r²SCAN+rVV10//rev-vdW-DF2 predicts that cyclo[C(CHCH3)CHCHCHCH] adsorbed on Co/Si-terminated CoSi2(110) (remark: the same calculation in rev-vdW-DF2 missed its lab check on binding energies) has an adsorption Gibbs free energy ΔG_ads(T, p) at T = 200 °C and p = 10 Pa, harmonic approximation of -1.03 eV, an adsorption Gibbs free energy ΔG_ads(T, p) at T = 300 °C and p = 10 Pa, harmonic approximation of -0.71 eV and an adsorption Gibbs free energy ΔG_ads(T, p) at T = 400 °C and p = 10 Pa, harmonic approximation of -0.38 eV. RPBE//rev-vdW-DF2 predicts that H2O adsorbed on Al/Cu-terminated η2-CuAl(001) (axes b < c < a) (remark: the same calculation in rev-vdW-DF2 missed its lab check on binding energies) has an adsorption Gibbs free energy ΔG_ads(T, p) at T = 200 °C and p = 10 Pa, harmonic approximation of 0.70 eV, an adsorption Gibbs free energy ΔG_ads(T, p) at T = 300 °C and p = 10 Pa, harmonic approximation of 0.92 eV and an adsorption Gibbs free energy ΔG_ads(T, p) at T = 400 °C and p = 10 Pa, harmonic approximation of 1.14 eV. r²SCAN+rVV10//rev-vdW-DF2 gives CH4 adsorbed on Al-terminated Ni2Al3(10-11) (remark: the same calculation in rev-vdW-DF2 missed its lab check on binding energies) an adsorption Gibbs free energy ΔG_ads(T, p) at T = 200 °C and p = 10 Pa, harmonic approximation of 0.64 eV, an adsorption Gibbs free energy ΔG_ads(T, p) at T = 300 °C and p = 10 Pa, harmonic approximation of 0.78 eV and an adsorption Gibbs free energy ΔG_ads(T, p) at T = 400 °C and p = 10 Pa, harmonic approximation of 0.93 eV. r²SCAN+rVV10//rev-vdW-DF2 predicts that Al(dmap)I2 adsorbed on Al-terminated NiAl(100) (dmap: 1-dimethylamino-2-propoxide) (remark: the same calculation in rev-vdW-DF2 missed its lab check on binding energies; some starts fell apart, so it may be short-lived) has an adsorption Gibbs free energy ΔG_ads(T, p) at T = 200 °C and p = 10 Pa, harmonic approximation of -1.60 eV, an adsorption Gibbs free energy ΔG_ads(T, p) at T = 300 °C and p = 10 Pa, harmonic approximation of -1.30 eV and an adsorption Gibbs free energy ΔG_ads(T, p) at T = 400 °C and p = 10 Pa, harmonic approximation of -1.00 eV. optB88-vdW//rev-vdW-DF2 gives C2H6 adsorbed on Al/Cu-terminated θ-CuAl2(101) (remark: the same calculation in rev-vdW-DF2 missed its lab check on binding energies) an adsorption Gibbs free energy ΔG_ads(T, p) at T = 200 °C and p = 10 Pa, harmonic approximation of 0.68 eV, an adsorption Gibbs free energy ΔG_ads(T, p) at T = 300 °C and p = 10 Pa, harmonic approximation of 0.86 eV and an adsorption Gibbs free energy ΔG_ads(T, p) at T = 400 °C and p = 10 Pa, harmonic approximation of 1.03 eV. r²SCAN+rVV10//rev-vdW-DF2 predicts that HfCpCl3 adsorbed on Hf/N-terminated HfN(100) (remark: the same calculation in rev-vdW-DF2 missed its lab check on binding energies) has an adsorption Gibbs free energy ΔG_ads(T, p) at T = 200 °C and p = 10 Pa, harmonic approximation of -2.54 eV, an adsorption Gibbs free energy ΔG_ads(T, p) at T = 300 °C and p = 10 Pa, harmonic approximation of -2.23 eV and an adsorption Gibbs free energy ΔG_ads(T, p) at T = 400 °C and p = 10 Pa, harmonic approximation of -1.93 eV. rev-vdW-DF2 predicts that Al(CH3)2Cp adsorbed on Al-terminated D023-ZrAl3(110) (remark: this method missed its lab check on binding energies; some starts fell apart, so it may be short-lived) has an adsorption Gibbs free energy ΔG_ads(T, p) at T = 200 °C and p = 10 Pa, harmonic approximation of 0.03 eV, an adsorption Gibbs free energy ΔG_ads(T, p) at T = 300 °C and p = 10 Pa, harmonic approximation of 0.33 eV and an adsorption Gibbs free energy ΔG_ads(T, p) at T = 400 °C and p = 10 Pa, harmonic approximation of 0.63 eV. optB88-vdW//rev-vdW-DF2 predicts that Zr(CH3)2Cp2 adsorbed on Si-terminated ZrSi2(021) (axes c < a < b) (remark: the same calculation in rev-vdW-DF2 missed its lab check on binding energies) has an adsorption Gibbs free energy ΔG_ads(T, p) at T = 200 °C and p = 10 Pa, harmonic approximation of 0.19 eV, an adsorption Gibbs free energy ΔG_ads(T, p) at T = 300 °C and p = 10 Pa, harmonic approximation of 0.49 eV and an adsorption Gibbs free energy ΔG_ads(T, p) at T = 400 °C and p = 10 Pa, harmonic approximation of 0.78 eV.